First-principles data

crystal; case; functional; remark; defect-induced increase in the s-electron population of the atom's sphere
amorphous phase of InGaZnO4 (270 K/ps quench); "In atom (with a share of the trapped electrons; neighbours O at 2.07, 2.19, 2.19, 2.23 and 2.41 Å; nearest metal In at 2.84 Å; 3.82 Å from the defect) at an O vacancy holding one H (charge -1; as H on metal; the missing O was bonded to 2 In and 1 Zn; nearest metals In at 1.9 Å, In at 2.0 Å, In at 2.6 Å, Ga at 3.2 Å and Ga at 3.3 Å)"; DFT (r2SCAN); "a learned potential made the glass; metals trap two of the electrons, and in HSE06 such forms are almost never as stable as charge +1; includes a lasting rearrangement of the glass"; 0.05